Relaxed structures from a DFT study of interstitial H near the interface of HfSiO4 on Si(001)

They can include metastable forms and reference structures, such as a clean host or a free molecule. Learned potentials proposed many of the starting structures, and made any amorphous part.

A periodic cell (H5Hf19O88Si123, charge -1), relaxed in r2SCAN:
235
Lattice="10.8885 0 0 0 10.8885 0 -1.2979 0.0441 32.6726" pbc="T T T"
O 9.304 1.383 0.133
O 1.223 3.935 0.076
O 3.637 6.828 0.14
Si 0.255 5.224 0.422
Si 4.842 5.758 0.451
Si 5.636 10.246 0.473
Si 8.16 2.47 0.611
Si 2.53 7.917 0.694
Si 7.445 8.657 0.654
Si 10.378 0.323 0.799
Si 2.277 2.877 0.773
Si 9.349 4.17 1.727
Si 6.51 1.241 1.766
Si 6.467 6.865 1.802
Si 3.818 9.532 1.838
Si 3.85 4.145 1.918
Si 1.097 6.725 2.046
Si 9.168 9.574 1.954
Si 1.04 1.448 2.116
Si 7.904 5.479 3.086
Si 5.208 2.683 3.151
Si 10.564 8.165 3.236
Si 2.475 10.891 3.243
Si 7.836 0.033 3.321
Si 10.576 2.876 3.331
Si 5.114 8.154 3.267
Si 2.498 5.432 3.382
Si 6.571 4.088 4.501
Si 3.82 1.385 4.583
Si 9.223 1.433 4.622
Si 9.198 6.809 4.574
Si 1.086 9.526 4.576
Si 6.478 9.529 4.633
Si 1.085 4.121 4.71
Si 3.82 6.83 4.691
Si 10.617 0.034 5.922
Si 5.219 5.432 5.937
Si 5.142 0.025 5.977
Si 2.452 2.713 5.984
Si 7.877 2.775 5.969
Si 10.579 5.499 5.982
Si 2.428 8.199 5.99
Si 7.861 8.167 5.962
Si 1.08 1.358 7.338
Si 6.519 1.395 7.31
Si 3.828 4.098 7.3
Si 9.241 4.118 7.345
Si 1.058 6.847 7.331
Si 6.53 6.8 7.347
Si 9.25 9.553 7.279
Si 3.786 9.561 7.353
Si 7.887 0.017 8.641
Si 2.447 5.469 8.639
Si 2.431 0.019 8.723
Si -0.281 2.74 8.686
Si 5.173 2.751 8.672
Si 7.891 5.462 8.724
Si -0.292 8.211 8.671
Si 5.155 8.179 8.691
Si 3.826 1.402 10.034
Si 9.219 1.371 10.025
Si 1.109 4.116 10.019
Si 3.774 6.817 10.042
Si 9.256 6.855 10.047
Si 6.546 9.55 10.03
Si 6.512 4.094 10.067
Si 1.062 9.532 10.063
Si 5.191 0.038 11.38
Si 7.853 2.701 11.415
Si 2.495 2.784 11.382
Si -0.25 5.49 11.367
Si 5.143 5.473 11.405
Si 2.422 8.167 11.427
Si 7.89 8.194 11.42
Si -0.317 10.898 11.379
Si 1.104 1.385 12.627
Si 9.249 4.117 12.657
Si 3.836 9.557 12.71
Si 6.495 1.355 12.843
Si 3.833 4.124 12.822
Si 1.071 6.807 12.82
Si 6.499 6.832 12.759
Si 9.233 9.561 12.8
Si -0.232 2.759 13.926
Si 2.448 0.046 13.989
Si 7.858 5.404 14.038
Si 5.175 8.246 14.132
Si 5.16 2.75 14.231
Si 2.47 5.477 14.195
Si -0.32 8.176 14.161
Si 7.854 10.866 14.211
Si 9.319 1.453 15.299
Si 1.055 4.041 15.408
Si 9.09 6.825 15.431
Si 1.157 9.572 15.383
Si 3.676 1.381 15.488
Si 3.862 6.871 15.535
Si 6.608 4.077 15.57
Si 6.528 9.491 15.679
Si -0.116 0.199 16.6
Si -0.494 5.307 16.581
Si 5.624 5.875 16.707
Si 8.357 2.972 16.8
Si 2.739 8.527 16.795
Si 4.906 10.791 16.805
Si 2.027 2.452 16.864
Si 7.323 7.541 16.892
O 9.364 4.207 17.242
O 0.916 1.281 17.359
O 3.85 9.642 17.492
H 9.998 10.326 17.607
O 0.322 6.186 17.668
O 5.377 0.813 18.087
O 8.191 2.062 18.109
H 5.244 5.513 18.093
O 2.065 8.205 18.245
O 2.4 3.005 18.333
O 7.624 7.528 18.5
Hf 0.577 7.184 19.307
O 3.166 0.652 19.576
Si 4.797 1.006 19.585
O 9.896 8.571 19.745
O -0.35 0.466 19.788
Hf 3.198 9.418 19.849
Hf 1.521 2.12 19.949
Hf 8.833 1.743 19.974
O 9.823 5.903 20.015
O 4.172 7.735 19.991
O -0.102 3.288 20.148
O 5.101 2.462 20.19
O 4.35 5.061 20.225
O 7.511 0.405 20.31
O 1.961 6.279 20.302
O 1.255 9.238 20.275
Hf 8.231 7.291 20.379
O 8.337 3.667 20.466
Si -0.248 9.862 20.465
O 5.214 10.554 20.458
Si 9.73 4.411 20.741
Si 3.541 6.397 20.69
Si 4.257 3.632 20.979
O 2.713 3.191 21.053
O 7.583 8.995 21.266
Si 6.621 10.38 21.453
O 7.037 6.222 21.653
O 1.388 0.952 21.766
O 3.186 9.738 21.954
O -0.64 9.913 22.025
O 9.342 1.671 22.1
O 9.991 4.765 22.313
O 3.658 6.63 22.264
O 9.287 7.374 22.341
O 4.913 3.875 22.474
Si 2.665 0.284 22.578
O 5.728 9.27 22.609
O 6.931 0.587 22.666
O 3.821 1.342 22.848
Si 8.048 1.676 23.146
Si 9.663 6.066 23.24
Hf 7.339 8.011 23.2
Hf -0.185 0.376 23.302
Hf 6.549 5.024 23.345
Hf 4.146 8.209 23.345
O 7.383 3.131 23.378
O 5.724 6.979 23.912
O 1.822 10.818 23.908
O 2.113 7.996 24.035
O 8.24 5.919 24.052
Hf 4.499 2.678 24.172
O 0.019 6.264 24.225
O 8.95 1.004 24.362
O 7.832 9.176 24.618
Si 1.319 6.889 24.948
O -0.24 10.005 24.928
O 5.604 1.332 25.012
O 5.564 4.376 25.133
O 3.972 9.297 25.169
O 2.934 3.154 25.254
O 2.362 5.698 25.311
Hf 1.789 9.549 25.632
Hf 8.868 10.279 25.848
Si 2.447 4.36 26.221
O 0.966 7.813 26.222
O 1.574 0.497 26.426
Si 5.968 1.117 26.558
Si 4.47 9.361 26.726
O 7.52 0.738 26.803
O 0.997 4.178 26.948
O 5.492 8.156 27.088
O 5.142 10.755 27.119
O -0.97 0.817 27.17
Hf 5.637 4.429 27.195
O 5.678 2.511 27.297
O 8.908 8.937 27.302
O 3.514 4.526 27.457
O 3.049 9.304 27.505
Si 0.551 0.65 27.619
O 7.532 4.836 27.669
H 0.712 10.308 28.433
O 1.023 1.936 28.547
O 5.064 6.117 28.638
Si 5.678 7.626 28.634
O 9.454 3.261 28.728
Hf 8.435 1.11 28.752
Hf 0.503 4.043 28.794
Si 8.372 8.82 28.814
Si 8.565 4.66 28.901
O -0.982 5.633 29.01
O 7.266 7.62 28.997
O 3.464 0.845 29.082
O 7.692 10.207 29.23
O 5.186 3.786 29.569
O 1.55 5.683 29.621
O 4.767 8.527 29.598
Si 2.246 1.663 29.68
Hf 3.601 5 29.716
Hf 3.248 9.789 29.733
O 7.111 2.052 29.814
O 9.703 8.53 29.786
O -0.959 0.639 29.866
O 1.546 8.728 29.932
O 2.328 3.281 29.972
O 7.663 4.565 30.257
Hf 0.126 7.046 30.337
Si 6.514 3.393 30.417
O 1.619 0.568 30.711
Hf 0.062 10.147 30.742
O 3.948 5.359 31.603
O 3.889 10.257 31.595
O -0.984 6.057 31.679
O 6.151 3.207 31.983
O 0.382 8.315 32.023
H 6.593 8.318 31.958
H 1.676 2.174 32.382
O -0.865 10.552 32.399

A periodic cell (H5Hf19O88Si123, charge -1), relaxed in r2SCAN:
235
Lattice="10.8885 0 0 0 10.8885 0 -1.2979 0.0441 32.6726" pbc="T T T"
O 1.212 3.9 0.078
O 3.619 6.799 0.093
O 9.266 1.389 0.16
Si 0.256 5.194 0.435
Si 4.838 5.743 0.435
Si 5.65 10.225 0.498
Si 8.121 2.467 0.616
Si 7.449 8.626 0.65
Si 10.372 0.305 0.695
Si 2.538 7.896 0.693
Si 2.292 2.85 0.753
Si 9.335 4.155 1.719
Si 6.503 1.224 1.782
Si 6.461 6.843 1.798
Si 3.854 4.125 1.905
Si 3.832 9.497 1.85
Si 9.206 9.544 1.901
Si 1.11 6.696 2.048
Si 1.052 1.384 2.052
Si 7.9 5.462 3.086
Si 5.202 2.667 3.156
Si 10.575 8.143 3.224
Si 2.477 10.86 3.234
Si 7.871 0.005 3.291
Si 10.585 2.823 3.284
Si 5.123 8.124 3.276
Si 2.509 5.404 3.38
Si 6.572 4.069 4.5
Si 3.815 1.364 4.577
Si 9.235 1.407 4.607
Si 9.199 6.794 4.564
Si 1.089 9.503 4.572
Si 6.501 9.51 4.616
Si 1.083 4.08 4.681
Si 3.825 6.804 4.696
Si 10.622 0.013 5.919
Si 5.223 5.41 5.942
Si 2.449 2.691 5.979
Si 7.885 2.752 5.956
Si 10.582 5.469 5.96
Si 7.868 8.149 5.959
Si 2.431 8.178 5.987
Si 5.153 10.894 5.959
Si 1.08 1.34 7.336
Si 6.522 1.377 7.3
Si 3.825 4.078 7.297
Si 9.244 4.1 7.335
Si 1.056 6.821 7.319
Si 6.534 6.785 7.345
Si 3.794 9.545 7.342
Si 9.253 9.536 7.277
Si 2.447 5.453 8.636
Si 7.887 10.891 8.637
Si -0.281 2.726 8.682
Si 5.174 2.733 8.666
Si 7.895 5.445 8.719
Si -0.29 8.191 8.664
Si 5.157 8.165 8.688
Si 2.437 10.891 8.716
Si 3.826 1.389 10.032
Si 9.217 1.36 10.021
Si 1.107 4.103 10.016
Si 3.772 6.806 10.037
Si 9.255 6.841 10.044
Si 6.544 9.538 10.028
Si 6.51 4.082 10.062
Si 1.064 9.517 10.055
Si 5.188 0.027 11.379
Si 7.85 2.691 11.413
Si 2.494 2.774 11.38
Si -0.251 5.478 11.366
Si 5.142 5.464 11.402
Si 2.421 8.157 11.425
Si 7.888 8.183 11.417
Si -0.317 10.887 11.373
Si 1.099 1.378 12.625
Si 9.244 4.11 12.657
Si 3.831 9.55 12.712
Si 6.489 1.348 12.841
Si 3.829 4.119 12.821
Si 1.068 6.799 12.819
Si 6.494 6.827 12.76
Si 9.23 9.553 12.796
Si -0.236 2.754 13.927
Si 2.443 0.042 13.991
Si 7.854 5.401 14.037
Si 5.169 8.242 14.138
Si 5.155 2.745 14.23
Si 2.469 5.474 14.198
Si -0.324 8.169 14.158
Si 7.848 10.86 14.208
Si 9.309 1.449 15.296
Si 1.048 4.043 15.41
Si 9.082 6.825 15.431
Si 1.15 9.567 15.382
Si 3.667 1.385 15.49
Si 3.852 6.873 15.546
Si 6.601 4.078 15.568
Si 6.519 9.494 15.684
Si -0.127 0.193 16.594
Si -0.499 5.312 16.586
Si 5.618 5.875 16.711
Si 8.35 2.974 16.797
Si 2.729 8.535 16.81
Si 4.894 10.8 16.812
Si 2.011 2.452 16.87
Si 7.316 7.544 16.895
O 9.361 4.206 17.238
O 0.905 1.275 17.343
O 3.842 9.651 17.494
H 9.992 10.323 17.608
O 0.31 6.193 17.675
O 5.353 0.834 18.091
O 8.177 2.069 18.107
H 5.241 5.508 18.097
O 2.368 3.009 18.341
O 2.044 8.225 18.255
O 7.617 7.538 18.502
Hf 0.559 7.202 19.313
O 3.14 0.673 19.582
Si 4.77 1.03 19.588
O -0.364 0.488 19.797
O 9.879 8.594 19.755
Hf 3.18 9.444 19.888
Hf 8.811 1.759 19.977
Hf 1.503 2.142 19.977
O 9.804 5.923 20.021
O 4.147 7.757 20.009
O 5.076 2.483 20.201
O -0.119 3.31 20.163
O 7.483 0.421 20.305
O 4.328 5.088 20.252
O 1.937 6.298 20.314
O 1.236 9.258 20.294
Hf 8.216 7.312 20.389
O 8.318 3.687 20.464
Si -0.266 9.884 20.478
O 5.181 10.571 20.458
Si 3.514 6.423 20.716
Si 9.71 4.432 20.751
Si 4.24 3.656 21.001
O 2.697 3.213 21.072
O 7.553 9.016 21.267
Si 6.587 10.395 21.45
O 7.018 6.248 21.661
O 1.373 0.979 21.797
O 3.158 9.769 21.989
O -0.662 9.947 22.034
O 9.307 1.699 22.099
O 9.965 4.792 22.322
O 3.615 6.67 22.288
O 9.262 7.403 22.35
O 4.9 3.898 22.491
Si 2.639 0.311 22.631
O 5.695 9.288 22.615
O 6.881 0.614 22.65
O 3.812 1.356 22.886
Si 8.005 1.692 23.131
Hf 7.302 8.038 23.202
Hf -0.203 0.405 23.316
Si 9.654 6.099 23.252
O 7.321 3.134 23.386
Hf 6.533 5.062 23.357
Hf 4.096 8.244 23.385
O 5.697 6.997 23.919
O 1.787 10.852 23.954
O 8.228 5.939 24.061
O 2.084 8.059 24.078
Hf 4.569 2.667 24.186
O 0.017 6.298 24.226
O 8.893 1.009 24.343
O 7.787 9.196 24.631
O -0.275 10.011 24.922
O 5.636 1.283 25.044
Si 1.311 6.93 24.972
O 3.014 3.201 25.244
O 5.616 4.395 25.164
O 3.943 9.315 25.217
O 2.374 5.734 25.3
Hf 1.708 9.626 25.762
Hf 8.849 10.323 25.816
Si 2.497 4.397 26.204
O 0.945 7.801 26.271
O 1.595 0.623 26.448
Si 5.937 1.103 26.605
Si 4.464 9.339 26.753
O 7.498 0.758 26.897
O -0.986 1.002 26.95
O 1.05 4.184 26.931
O 5.482 8.124 27.106
Hf 5.688 4.42 27.212
O 5.173 10.71 27.171
O 5.601 2.504 27.299
O 8.857 9.071 27.345
O 3.557 4.573 27.455
Si 0.441 0.572 27.598
O 3.071 9.3 27.581
H 0.542 9.915 27.639
O 7.611 4.713 27.715
O 1.107 1.896 28.498
Si 5.718 7.614 28.649
Hf 8.544 1.074 28.659
O 5.155 6.088 28.674
O 9.55 3.162 28.828
Hf 0.6 3.975 28.774
Si 8.423 8.85 28.874
Si 8.64 4.562 28.954
O -0.917 5.547 29.04
O 7.301 7.666 29.011
O 3.559 0.812 29.123
O -0.531 0.282 29.19
O 7.871 10.249 29.443
Si 2.299 1.626 29.628
O 5.248 3.75 29.556
O 1.608 5.637 29.636
O 4.817 8.494 29.64
O 7.223 2.027 29.749
Hf 3.661 4.966 29.71
Hf 3.313 9.764 29.748
O -1.12 8.429 29.764
O 2.399 3.241 29.948
O 1.591 8.706 29.941
O 7.728 4.505 30.306
Hf 0.162 6.962 30.346
Si 6.571 3.329 30.396
O 1.637 0.536 30.664
Hf 0.147 10.056 30.683
O 3.979 5.334 31.604
O 3.901 10.241 31.624
O -0.96 6.043 31.701
O 6.141 3.129 31.942
H 6.567 8.286 31.946
O 0.37 8.348 32.045
O -1.026 10.729 32.07
H 1.695 2.179 32.341

A periodic cell (H5Hf19O88Si123, charge -1), relaxed in r2SCAN:
235
Lattice="10.8885 0 0 0 10.8885 0 -1.2979 0.0441 32.6726" pbc="T T T"
O 9.242 1.4 0.145
O 1.165 3.909 0.079
O 3.653 6.809 0.108
Si 0.24 5.232 0.378
Si 5.625 10.2 0.437
Si 4.858 5.748 0.469
Si 8.08 2.455 0.63
Si 7.436 8.615 0.63
Si 10.358 0.316 0.663
Si 2.251 2.854 0.718
Si 2.556 7.897 0.682
Si 9.314 4.172 1.684
Si 6.471 1.193 1.772
Si 6.462 6.854 1.825
Si 3.832 9.502 1.842
Si 3.834 4.11 1.881
Si 9.195 9.546 1.872
Si 1.031 1.391 2.038
Si 1.099 6.704 2.016
Si 5.184 2.659 3.141
Si 7.898 5.46 3.088
Si 10.568 8.148 3.203
Si 2.466 10.868 3.217
Si 10.559 2.834 3.26
Si 5.118 8.139 3.282
Si 7.857 10.884 3.277
Si 2.492 5.403 3.353
Si 6.557 4.066 4.489
Si 3.802 1.366 4.571
Si 9.219 1.412 4.589
Si 9.199 6.799 4.556
Si 1.08 9.507 4.557
Si 6.497 9.513 4.622
Si 1.068 4.083 4.662
Si 3.809 6.802 4.679
Si 10.612 0.02 5.904
Si 7.873 2.753 5.947
Si 5.212 5.413 5.93
Si 5.145 0.012 5.957
Si 2.437 2.698 5.968
Si 10.58 5.474 5.953
Si 7.867 8.149 5.958
Si 2.422 8.18 5.976
Si 1.072 1.345 7.327
Si 6.515 1.383 7.3
Si 3.816 4.082 7.29
Si 9.237 4.103 7.326
Si 1.052 6.825 7.317
Si 6.527 6.785 7.338
Si 3.787 9.545 7.335
Si 9.25 9.543 7.272
Si 2.444 5.458 8.636
Si 7.884 10.896 8.636
Si -0.286 2.731 8.677
Si 5.168 2.741 8.664
Si 7.891 5.448 8.714
Si -0.293 8.197 8.662
Si 5.154 8.168 8.684
Si 2.432 10.896 8.709
Si 3.822 1.393 10.029
Si 9.215 1.365 10.022
Si 1.104 4.106 10.016
Si 3.772 6.81 10.039
Si 9.252 6.846 10.042
Si 6.542 9.542 10.028
Si 6.508 4.087 10.063
Si 1.063 9.523 10.055
Si 5.186 0.033 11.38
Si 7.85 2.699 11.416
Si 2.495 2.779 11.383
Si -0.251 5.485 11.367
Si 5.144 5.471 11.406
Si 2.423 8.164 11.428
Si 7.888 8.188 11.42
Si -0.316 10.894 11.376
Si 1.103 1.383 12.632
Si 9.246 4.117 12.661
Si 3.832 9.557 12.719
Si 6.489 1.355 12.844
Si 3.831 4.125 12.826
Si 1.07 6.805 12.822
Si 6.496 6.834 12.768
Si 9.233 9.559 12.8
Si -0.229 2.764 13.931
Si 2.445 0.047 14.003
Si 7.861 5.409 14.047
Si 5.172 8.251 14.147
Si 5.159 2.753 14.239
Si 2.474 5.484 14.207
Si -0.318 8.177 14.165
Si 7.85 10.868 14.211
Si 9.315 1.457 15.295
Si 1.055 4.051 15.42
Si 9.091 6.833 15.442
Si 1.154 9.57 15.399
Si 3.672 1.392 15.503
Si 6.608 4.085 15.579
Si 3.858 6.884 15.561
Si 6.525 9.504 15.693
Si -0.128 0.201 16.601
Si -0.488 5.322 16.599
Si 5.63 5.886 16.721
Si 8.365 2.981 16.8
Si 2.738 8.548 16.834
Si 4.903 10.81 16.828
Si 2.014 2.457 16.883
Si 7.328 7.557 16.908
O 0.905 1.281 17.349
O 9.37 4.216 17.251
O 3.852 9.664 17.522
H 9.99 10.345 17.627
O 0.326 6.201 17.693
O 5.362 0.845 18.109
O 8.21 2.062 18.107
H 5.254 5.522 18.109
O 2.064 8.242 18.291
O 2.37 3.004 18.36
O 7.637 7.558 18.517
Hf 0.584 7.202 19.333
O 3.161 0.686 19.62
Si 4.794 1.04 19.61
O -0.312 0.49 19.843
O 9.919 8.602 19.792
Hf 3.2 9.463 19.923
Hf 8.845 1.759 19.971
Hf 1.533 2.153 20.006
O 9.818 5.926 20.027
O 4.163 7.777 20.078
O 5.104 2.492 20.22
O -0.102 3.311 20.166
O 7.516 0.426 20.306
O 4.353 5.092 20.253
O 1.961 6.3 20.34
O 8.329 3.681 20.445
Hf 8.238 7.323 20.4
O 1.274 9.257 20.356
Si -0.227 9.886 20.526
O 5.211 10.58 20.478
Si 9.716 4.429 20.741
Si 3.538 6.415 20.743
Si 4.273 3.667 21.021
O 2.725 3.23 21.09
O 7.614 9.036 21.288
Si 6.63 10.408 21.458
O 7.044 6.28 21.685
O 1.408 1.005 21.88
O 9.335 1.728 22.109
O 3.182 9.812 22.054
O -0.613 9.967 22.089
O 9.953 4.771 22.316
O 3.662 6.621 22.319
O 9.305 7.404 22.361
O 4.936 3.925 22.504
O 5.752 9.301 22.617
Si 2.694 0.36 22.712
O 6.93 0.627 22.655
O 3.875 1.406 22.88
Si 8.029 1.727 23.139
Si 9.673 6.082 23.244
Hf 7.367 8.066 23.225
Hf -0.162 0.466 23.332
Hf 4.144 8.247 23.348
O 7.316 3.15 23.417
Hf 6.533 5.104 23.403
O 5.754 7.034 23.939
O 2.12 8.043 24.028
O 1.879 0.085 24.096
O 8.261 5.952 24.078
Hf 4.643 2.692 24.214
O 0.071 6.243 24.18
O 8.932 1.07 24.358
O 7.891 9.24 24.644
Si 1.356 6.896 24.905
O 5.659 1.232 25.017
O -0.207 10.121 24.97
O 3.033 3.162 25.239
O 5.59 4.419 25.189
O 4 9.28 25.162
O 2.437 5.739 25.296
Hf 1.77 9.54 25.751
Hf 8.897 10.407 25.826
Si 2.436 4.358 26.163
O 0.923 7.813 26.165
Si 5.912 1.066 26.588
O 0.904 4.122 26.643
Si 4.541 9.23 26.696
O 7.492 0.803 26.907
O -0.988 1.265 26.986
O 5.551 8.015 27.035
O 5.229 10.612 27.121
O 1.296 10.85 27.178
O 5.472 2.446 27.258
Hf 5.549 4.391 27.293
O 8.923 9.186 27.374
O 3.361 4.492 27.532
O 3.136 9.132 27.485
O 7.451 4.679 27.775
Si 0.3 0.951 27.878
H 0.693 6.335 28.229
Hf 0.369 4.395 28.495
O 1.192 2.18 28.591
Si 5.713 7.548 28.613
Hf 8.454 1.115 28.685
O 5.072 6.057 28.669
O 9.467 3.257 28.823
Si 8.415 8.87 28.875
O 3.514 0.703 28.98
Si 8.467 4.572 29.026
O 7.308 7.668 28.959
O 9.672 5.67 29.062
O -0.536 0.349 29.181
O 7.853 10.271 29.447
O 5.27 3.738 29.486
O 4.849 8.513 29.555
Si 2.4 1.611 29.672
Hf 3.284 9.707 29.661
O 7.168 2.009 29.805
O -1.136 8.478 29.775
O 1.557 8.625 29.836
Hf 3.569 4.781 29.86
O 1.498 5.234 29.996
Hf 0.178 6.925 30.206
O 2.875 2.975 30.331
Si 6.488 3.303 30.445
O 7.627 4.485 30.409
O 1.643 0.451 30.572
Hf 0.149 9.999 30.693
O 3.868 10.186 31.562
O 4.058 5.351 31.656
O -0.953 6.091 31.659
H 6.559 8.242 31.937
O 6.024 3.07 31.967
O 0.438 8.389 32.017
O -1.044 10.755 32.022
H 1.608 2.148 32.306

A periodic cell (H5Hf19O88Si123, charge -1), relaxed in r2SCAN:
235
Lattice="10.8885 0 0 0 10.8885 0 -1.2979 0.0441 32.6726" pbc="T T T"
O 1.184 4.004 0.016
O 3.637 6.883 0.096
O 9.207 1.477 0.18
Si 0.224 5.316 0.335
Si 4.835 5.808 0.435
Si 5.628 10.276 0.453
Si 8.059 2.546 0.648
Si 7.436 8.686 0.625
Si 10.339 0.417 0.702
Si 2.244 2.949 0.71
Si 2.562 7.971 0.722
Si 9.322 4.244 1.687
Si 6.461 1.266 1.785
Si 6.457 6.908 1.797
Si 3.825 4.186 1.886
Si 3.847 9.565 1.868
Si 9.195 9.609 1.875
Si 1.035 1.48 2.047
Si 1.092 6.752 2.014
Si 5.166 2.722 3.147
Si 7.892 5.522 3.08
Si 2.462 0.046 3.22
Si 10.565 8.2 3.199
Si 7.853 0.054 3.28
Si 10.554 2.905 3.272
Si 5.128 8.186 3.284
Si 2.482 5.465 3.362
Si 6.553 4.123 4.485
Si 3.794 1.422 4.58
Si 9.219 1.465 4.59
Si 9.193 6.854 4.555
Si 1.075 9.562 4.552
Si 6.502 9.562 4.625
Si 1.067 4.14 4.675
Si 3.809 6.856 4.68
Si 10.606 0.066 5.905
Si 7.866 2.801 5.944
Si 5.205 5.46 5.931
Si 5.139 0.056 5.955
Si 2.427 2.745 5.978
Si 10.569 5.525 5.956
Si 2.416 8.23 5.972
Si 7.864 8.196 5.964
Si 1.065 1.384 7.332
Si 6.511 1.423 7.296
Si 3.813 4.124 7.293
Si 9.23 4.144 7.325
Si 6.522 6.826 7.339
Si 1.048 6.87 7.314
Si 3.782 9.587 7.335
Si 9.248 9.584 7.276
Si 7.876 0.043 8.635
Si 2.435 5.495 8.634
Si 2.423 0.042 8.711
Si -0.297 2.765 8.678
Si 5.162 2.775 8.663
Si 7.881 5.482 8.714
Si -0.298 8.233 8.664
Si 5.144 8.203 8.683
Si 3.817 1.422 10.027
Si 9.207 1.394 10.023
Si 1.097 4.136 10.013
Si 3.765 6.839 10.039
Si 9.246 6.875 10.039
Si 6.535 9.571 10.027
Si 6.502 4.115 10.063
Si 1.058 9.55 10.057
Si -0.326 0.027 11.375
Si 5.176 0.056 11.378
Si 7.84 2.721 11.416
Si 2.485 2.801 11.379
Si -0.261 5.509 11.364
Si 5.132 5.492 11.405
Si 2.413 8.186 11.43
Si 7.878 8.21 11.417
Si 1.098 1.397 12.627
Si 9.241 4.135 12.659
Si 3.825 9.575 12.717
Si 6.479 1.372 12.843
Si 3.822 4.139 12.825
Si 1.061 6.82 12.821
Si 6.488 6.848 12.764
Si 9.224 9.575 12.797
Si -0.235 2.774 13.924
Si 2.433 0.057 14.003
Si 7.847 5.416 14.043
Si 5.162 8.261 14.142
Si 5.144 2.761 14.24
Si 2.459 5.489 14.204
Si -0.331 8.187 14.163
Si 7.839 10.878 14.207
Si 9.31 1.464 15.284
Si 1.05 4.047 15.421
Si 9.082 6.835 15.436
Si 1.145 9.575 15.399
Si 3.661 1.392 15.507
Si 3.848 6.886 15.549
Si 6.598 4.085 15.578
Si 6.518 9.507 15.688
Si -0.142 0.203 16.596
Si -0.504 5.312 16.586
Si 5.616 5.888 16.712
Si 8.355 2.971 16.797
Si 2.726 8.538 16.828
Si 4.89 10.798 16.824
Si 2.005 2.45 16.892
Si 7.316 7.554 16.896
O 9.354 4.212 17.25
O 0.887 1.28 17.36
O 3.843 9.647 17.516
H 9.963 10.346 17.611
O 0.322 6.188 17.672
O 5.35 0.823 18.112
O 8.21 2.032 18.092
H 5.238 5.531 18.102
O 2.057 8.22 18.285
O 2.369 2.976 18.376
O 7.621 7.538 18.506
Hf 0.577 7.163 19.322
O 3.144 0.637 19.62
Si 4.777 0.993 19.612
O -0.315 0.437 19.834
O 9.908 8.556 19.771
Hf 3.19 9.414 19.922
Hf 8.835 1.703 19.958
Hf 1.513 2.093 20
O 9.805 5.875 19.999
O -0.122 3.253 20.14
O 4.153 7.725 20.066
O 5.085 2.437 20.239
O 4.338 5.031 20.246
O 7.502 0.37 20.291
O 1.952 6.246 20.318
O 8.311 3.623 20.422
Hf 8.229 7.277 20.38
O 1.263 9.198 20.361
Si -0.237 9.832 20.517
O 5.196 10.527 20.471
Si 9.697 4.376 20.707
Si 3.527 6.362 20.725
Si 4.243 3.613 21.022
O 2.697 3.173 21.098
O 7.598 8.98 21.278
Si 6.617 10.352 21.447
O 7.041 6.211 21.657
O 1.381 0.938 21.886
O 9.328 1.651 22.095
O 3.174 9.764 22.054
O -0.64 9.896 22.074
O 9.929 4.711 22.283
O 3.65 6.562 22.302
O 9.292 7.349 22.337
O 4.902 3.873 22.512
O 6.909 0.572 22.644
O 5.739 9.241 22.61
Si 2.662 0.296 22.724
O 3.821 1.365 22.913
Si 8.023 1.66 23.122
Si 9.657 6.02 23.21
Hf 7.353 7.999 23.215
Hf -0.189 0.375 23.335
Hf 4.139 8.18 23.336
O 7.357 3.109 23.369
Hf 6.549 5.023 23.356
O 5.743 6.96 23.913
O 2.1 7.978 23.973
O 8.254 5.9 24.057
O 0.066 6.16 24.129
O 1.85 10.894 24.108
Hf 4.548 2.682 24.228
O 8.905 0.976 24.345
O 7.844 9.133 24.675
Si 1.358 6.807 24.834
O 5.638 1.272 25
O -0.241 10.005 24.953
O 5.618 4.366 25.169
O 2.438 5.645 25.194
O 3.98 9.177 25.171
O 2.98 3.104 25.341
Hf 1.748 9.417 25.743
Hf 8.869 10.31 25.839
O 0.959 7.672 26.134
Si 2.5 4.388 26.219
Si 5.893 1.072 26.565
Si 4.53 9.227 26.704
O 7.445 0.718 26.883
O -1.049 1.144 26.926
O 1.045 4.27 26.94
O 5.635 8.106 27.079
O 5.097 10.678 27.08
Hf 5.688 4.39 27.249
O 1.182 10.593 27.228
O 5.546 2.463 27.272
O 3.572 4.62 27.442
O 3.149 9.089 27.518
O 8.954 9.211 27.47
Si 0.192 0.749 27.832
O 7.602 4.612 27.78
O 1.132 1.99 28.378
H 0.098 7.417 28.439
Hf 8.384 1.096 28.677
O 5.198 6.11 28.679
Si 5.794 7.625 28.651
Hf 0.579 4.057 28.795
O 9.524 3.074 28.917
O 3.54 0.827 29.027
Si 8.619 4.474 29.042
O 7.372 7.688 29.029
Si 8.444 8.926 28.984
O -0.951 5.436 29.127
O -0.617 0.303 29.19
O 5.207 3.763 29.526
O 7.739 10.299 29.465
Si 2.313 1.673 29.559
O 1.643 5.65 29.637
O 4.872 8.537 29.595
Hf 3.651 5.034 29.711
Hf 3.335 9.782 29.683
O 7.095 2.018 29.779
O 2.412 3.276 29.893
O 9.682 8.646 30.022
O 1.621 8.799 29.954
Hf 0.215 7.076 30.198
Si 6.481 3.338 30.434
O 7.676 4.464 30.37
O 1.59 0.656 30.594
Hf 0.156 10.109 30.787
O 3.98 5.393 31.601
O -1.048 6.187 31.643
O 3.872 10.294 31.572
H 6.555 8.327 31.928
O 6.024 3.151 31.968
O -1.044 0.044 32.054
O 0.427 8.538 32.11
H 1.643 2.26 32.308
